Calculated properties

r²SCAN gives an In atom (bonded to 5 O; 3.37 Å from the defect) at interstitial H (charge +1; as a hydroxyl; nearest metals Ga at 2.4 Å, In at 2.6 Å, In at 2.7 Å, In at 2.8 Å and In at 3.1 Å) in amorphous ternary oxide containing indium and gallium in a mole ratio of 3 to 1 (remark: not checked against measurements; a learned potential made the glass; without the cell's charged background, about 0.2 eV higher per unit of positive charge; with the core hole its sign may differ) an initial-state chemical shift of the In 1s binding energy from its mean in the defect-free film of 0.45 eV and an initial-state In 1s core-level binding energy shift relative to the same atom in the defect-free structure of 0.07 eV.

r²SCAN gives an In atom (bonded to 5 O; to 6 O without the defect; 3.96 Å from the defect) at an O vacancy with one H 4.0 Å away (charge -1; as H on metal; the missing O was bonded to 2 In and 1 Ga; the metals nearest to the vacant site are Zn at 1.7 Å, In at 2.0 Å, In at 2.5 Å, Zn at 3.0 Å and Ga at 3.5 Å) in InGaZnO₄ (amorphous, quench rate = 270 K/ps) (remark: not checked against measurements; a learned potential made the glass; it may ionize in a larger cell; metals trap two of the electrons, and in HSE06 such forms are almost never as stable as charge +1; without the cell's charged background, about 0.2 eV higher per unit of positive charge; with the core hole its sign may differ) an initial-state chemical shift of the In 1s binding energy from its mean in the defect-free film of 0.10 eV and an initial-state In 1s core-level binding energy shift relative to the same atom in the defect-free structure of -0.19 eV.

r²SCAN predicts that an In atom (bonded to 6 O; 3.81 Å from the defect) at an O vacancy (charge +2; the missing O was bonded to 2 In, 1 Ga and 1 Zn; nearest metals In at 1.9 Å, Ga at 2.0 Å, In at 2.6 Å, In at 2.9 Å and Zn at 3.2 Å) in amorphous indium gallium zinc oxide with an atomic ratio of In:Ga:Zn = 3:1:2 (remark: not checked against measurements; a learned potential made the glass; includes a lasting rearrangement of the glass; without the cell's charged background, about 0.2 eV higher per unit of positive charge; with the core hole its sign may differ) has an initial-state chemical shift of the In 1s binding energy from its mean in the defect-free film of 0.25 eV and an initial-state In 1s core-level binding energy shift relative to the same atom in the defect-free structure of 0.04 eV.

r²SCAN gives an In atom (bonded to 5 O and 1 H; to 7 O without the defect; 1.92 Å from the defect) at an O vacancy holding one H (charge +1; as H on metal; the missing O was bonded to 2 In and 2 Ga; nearest metals In at 2.1 Å, Ga at 2.2 Å, Ga at 2.4 Å, In at 2.5 Å and Zn at 2.9 Å) in amorphous In-Ga-Zn oxide (In:Ga:Zn = 2:3:1) (remark: not checked against measurements; a learned potential made the glass; without the cell's charged background, about 0.2 eV higher per unit of positive charge; with the core hole its sign may differ) an initial-state chemical shift of the In 1s binding energy from its mean in the defect-free film of 0.35 eV and an initial-state In 1s core-level binding energy shift relative to the same atom in the defect-free structure of 0.45 eV.

r²SCAN predicts that an In atom (bonded to 5 O and 1 H; to 5 O without the defect; 1.87 Å from the defect) at interstitial H (charge -1; as H on metal; nearest metals Ga at 1.7 Å, In at 1.9 Å, Zn at 2.8 Å, Zn at 2.9 Å and Zn at 3.2 Å) in amorphous indium gallium zinc oxide with an atomic ratio of In:Ga:Zn = 1:1:2 (remark: not checked against measurements; a learned potential made the glass; usually not the lowest form at this charge; without the cell's charged background, about 0.2 eV higher per unit of positive charge; with the core hole its sign may differ) has an initial-state chemical shift of the In 1s binding energy from its mean in the defect-free film of -0.52 eV and an initial-state In 1s core-level binding energy shift relative to the same atom in the defect-free structure of -0.44 eV.

r²SCAN gives an In atom (bonded to 5 O; 3.44 Å from the defect) at interstitial H (charge -1; as H on metal; nearest metals Ga at 1.6 Å, Zn at 1.9 Å, Zn at 3.1 Å, In at 3.2 Å and In at 3.3 Å) in amorphous indium gallium zinc oxide with an atomic ratio of In:Ga:Zn = 2:1:3 (remark: not checked against measurements; a learned potential made the glass; usually not the lowest form at this charge; includes a lasting rearrangement of the glass; without the cell's charged background, about 0.2 eV higher per unit of positive charge; with the core hole its sign may differ) an initial-state chemical shift of the In 1s binding energy from its mean in the defect-free film of -0.20 eV and an initial-state In 1s core-level binding energy shift relative to the same atom in the defect-free structure of -0.10 eV.

r²SCAN predicts that an In atom (bonded to 5 O; 3.14 Å from the defect) at interstitial H (charge -1; as a hydroxyl; nearest metals Zn at 2.4 Å, Zn at 2.5 Å, In at 2.9 Å, Zn at 3.0 Å and In at 3.1 Å) in amorphous In-Zn oxide (In:Zn = 1:2) (remark: not checked against measurements; a learned potential made the glass; it may ionize in a larger cell; metals trap two of the electrons, and in HSE06 such forms are almost never as stable as charge +1; includes a lasting rearrangement of the glass; without the cell's charged background, about 0.2 eV higher per unit of positive charge; with the core hole its sign may differ) has an initial-state chemical shift of the In 1s binding energy from its mean in the defect-free film of 0.12 eV and an initial-state In 1s core-level binding energy shift relative to the same atom in the defect-free structure of -0.11 eV.

r²SCAN predicts that an In atom (bonded to 6 O; to 5 O without the defect; 3.09 Å from the defect) at an O vacancy (charge +2; the missing O was bonded to 1 Ga and 3 Zn; nearest metals Ga at 1.8 Å, Zn at 2.0 Å, Zn at 2.3 Å, Zn at 2.5 Å and Ga at 2.9 Å) in amorphous indium gallium zinc oxide with an atomic ratio of In:Ga:Zn = 1:1:4 (remark: not checked against measurements; a learned potential made the glass; without the cell's charged background, about 0.2 eV higher per unit of positive charge; with the core hole its sign may differ) has an initial-state chemical shift of the In 1s binding energy from its mean in the defect-free film of -0.18 eV and an initial-state In 1s core-level binding energy shift relative to the same atom in the defect-free structure of -0.11 eV.

r²SCAN gives an In atom (bonded to 6 O; to 5 O without the defect; 1.99 Å from the defect) at an O vacancy (charge +2; the missing O was bonded to 2 In and 1 Ga; nearest metals In at 2.0 Å, Ga at 2.1 Å, In at 2.7 Å, Zn at 3.1 Å and Ga at 3.1 Å) in amorphous In-Ga-Zn oxide (In:Ga:Zn = 4:1:1) (remark: not checked against measurements; a learned potential made the glass; without the cell's charged background, about 0.2 eV higher per unit of positive charge; with the core hole its sign may differ) an initial-state chemical shift of the In 1s binding energy from its mean in the defect-free film of 0.74 eV and an initial-state In 1s core-level binding energy shift relative to the same atom in the defect-free structure of 0.33 eV.

r²SCAN gives an In atom (bonded to 5 O and 1 H; to 5 O without the defect; 2.03 Å from the defect) at interstitial H (charge -1; as H on metal; nearest metals In at 1.8 Å, In at 2.0 Å, Zn at 2.4 Å, Zn at 2.7 Å and In at 3.2 Å) in amorphous indium gallium zinc oxide with an atomic ratio of In:Ga:Zn = 2:1:2 (remark: not checked against measurements; a learned potential made the glass; usually not the lowest form at this charge; without the cell's charged background, about 0.2 eV higher per unit of positive charge; with the core hole its sign may differ) an initial-state chemical shift of the In 1s binding energy from its mean in the defect-free film of -0.01 eV and an initial-state In 1s core-level binding energy shift relative to the same atom in the defect-free structure of 0.15 eV.

r²SCAN gives an In atom (bonded to 6 O; to 5 O without the defect; 3.90 Å from the defect) at an O vacancy holding one H (charge +1; as H on metal; the missing O was bonded to 4 In; nearest metals In at 2.0 Å, In at 2.4 Å, In at 2.4 Å, In at 2.9 Å and In at 3.4 Å) in amorphous In-Zn oxide (In:Zn = 5:1) (remark: not checked against measurements; a learned potential made the glass; without the cell's charged background, about 0.2 eV higher per unit of positive charge; with the core hole its sign may differ) an initial-state chemical shift of the In 1s binding energy from its mean in the defect-free film of -0.06 eV and an initial-state In 1s core-level binding energy shift relative to the same atom in the defect-free structure of -0.08 eV.

r²SCAN gives an In atom (bonded to 6 O; 2.68 Å from the defect) at interstitial H (charge -1; as a hydroxyl; nearest metals In at 2.6 Å, In at 2.7 Å, In at 2.7 Å, In at 2.9 Å and In at 3.5 Å) in non-crystalline In₂O₃ (remark: not checked against measurements; a learned potential made the glass; it may ionize in a larger cell; metals trap two of the electrons, and in HSE06 such forms are almost never as stable as charge +1; includes a lasting rearrangement of the glass; without the cell's charged background, about 0.2 eV higher per unit of positive charge; with the core hole its sign may differ) an initial-state chemical shift of the In 1s binding energy from its mean in the defect-free film of -0.21 eV and an initial-state In 1s core-level binding energy shift relative to the same atom in the defect-free structure of 0.09 eV.

r²SCAN gives an In atom (bonded to 5 O; to 6 O without the defect; 2.83 Å from the defect) at an O vacancy holding two H (charge +2; as one H on metal and a hydroxyl; the missing O was bonded to 2 In, 1 Ga and 1 Zn; nearest metals Zn at 1.8 Å, Ga at 1.9 Å, In at 2.8 Å, In at 2.8 Å and In at 3.2 Å) in amorphous indium gallium zinc oxide with an atomic ratio of In:Ga:Zn = 3:2:1 (remark: not checked against measurements; a learned potential made the glass; without the cell's charged background, about 0.2 eV higher per unit of positive charge; with the core hole its sign may differ) an initial-state chemical shift of the In 1s binding energy from its mean in the defect-free film of 0.54 eV and an initial-state In 1s core-level binding energy shift relative to the same atom in the defect-free structure of 0.15 eV.

r²SCAN gives an In atom (bonded to 6 O; 3.64 Å from the defect) at interstitial H (charge +1; as a hydroxyl; nearest metals Zn at 2.5 Å, In at 2.8 Å, In at 2.9 Å, In at 2.9 Å and In at 3.0 Å) in amorphous indium gallium zinc oxide with an atomic ratio of In:Ga:Zn = 10:1:1 (remark: not checked against measurements; a learned potential made the glass; without the cell's charged background, about 0.2 eV higher per unit of positive charge; with the core hole its sign may differ) an initial-state chemical shift of the In 1s binding energy from its mean in the defect-free film of -0.01 eV and an initial-state In 1s core-level binding energy shift relative to the same atom in the defect-free structure of 0.21 eV.

r²SCAN gives an In atom (bonded to 5 O; to 6 O without the defect; 2.85 Å from the defect) at interstitial H (charge -1; as a hydroxyl; nearest metals In at 2.4 Å, Ga at 2.5 Å, In at 2.8 Å, In at 2.8 Å and In at 3.2 Å) in amorphous indium gallium zinc oxide with an atomic ratio of In:Ga:Zn = 2:1:1 (remark: not checked against measurements; a learned potential made the glass; it may ionize in a larger cell; metals trap two of the electrons, and in HSE06 such forms are almost never as stable as charge +1; includes a lasting rearrangement of the glass; without the cell's charged background, about 0.2 eV higher per unit of positive charge; with the core hole its sign may differ) an initial-state chemical shift of the In 1s binding energy from its mean in the defect-free film of 0.54 eV and an initial-state In 1s core-level binding energy shift relative to the same atom in the defect-free structure of 0.32 eV.

r²SCAN gives an In atom (neighbours O at 2.04, 2.11, 2.16, 2.16, 2.25 and 2.36 Å; nearest metal In at 3.29 Å; 2.29 Å from the defect) at interstitial H (charge +1; as a hydroxyl; nearest metals In at 2.3 Å, In at 2.5 Å, In at 2.8 Å, In at 2.8 Å and In at 2.8 Å) in amorphous ternary oxide containing indium and gallium in a mole ratio of 2 to 1 (remark: not checked against measurements; a learned potential made the glass; without the cell's charged background, about 0.2 eV higher per unit of positive charge; with the core hole its sign may differ) an initial-state chemical shift of the In 1s binding energy from its mean in the defect-free film of -0.25 eV and an initial-state In 1s core-level binding energy shift relative to the same atom in the defect-free structure of 0.26 eV.